Computed values

Within rMS-RPBEl, a 2D sheet of orthorhombic SnZrS3Se [Pmn21] (N = 5 layers) (remark: doubtful) is found to have an electron affinity of 5.9 eV.

the (11-20) trigonal ZrHfCTe surface [P-3m1] (slab thickness = 5.2 Å) was studied in rev-vdW-DF2 (remark: doubtful: it includes the strain energy of another functional's geometry), where its surface energy equals 1.8 J/m2.

Within HSE, Sr2PdSn3 [Fmmm] is found to have a bulk modulus of 44 GPa.

Within LDA, Bi_Hf in orthorhombic SrHfO3 (strontium hafnate) [Pnma] (1 out of 8) (remark: doubtful: it includes the strain energy of another functional's geometry) is found to have a substitution energy of 9.4 eV.

A (10-10) slab of hexagonal Er (erbium) [P63/mmc] (slab thickness = 6.1 Å) was studied in SevenNet-l3i5 (machine-learned potential), where its surface energy equals 0.7 J/m2.

Within GGA-PBEsol, orthorhombic Sn3GaMg4Ba2 [C222] is found to have a density of states within about 0.4 eV of the Fermi level of 0.356 states/eV per atom.

Within DD-r2SCANH, monoclinic Al6PAs5 [C2] is found to have a computed widest gap near the Fermi level of 2.286 eV and a computed gap between filled and empty levels of 2.286 eV.

Within GGA-PBEsol, HfCoGe2 [P4/nmm] is found to have a formation energy of -0.6 eV/atom.